Computed values

Within r2SCAN, Sn23Co6Y7 in P-3m1, No. 164 is found to have a calculated bandgap of 0.00 eV.
Within r2SCAN shifted to the HSE06 gap, PaSrNa2F8 in I-4m2, No. 119 is found to have a real part of the refractive index at 589 nm with the electric field perpendicular to c of 1.46 and a refractive index along the c axis at 589 nm of 1.47.
Within r2SCAN+U, manganese tetrafluoride in I4_1md, No. 109 is found to have an effective mass of electrons in the (001) plane of 3.6 mₑ and an effective mass of electrons along the crystallographic c axis of 16 mₑ.
Sr2ScMoO6 in C2/m was studied in r2SCAN+U, where its ⟨V_Bader⟩(Sr) equals 16.1 Å³, its ⟨V_Bader⟩(Sc) equals 8.1 Å³, its ⟨V_Bader⟩(Mo) equals 9.1 Å³ and its ⟨V_Bader⟩(O) equals 13.3 Å³.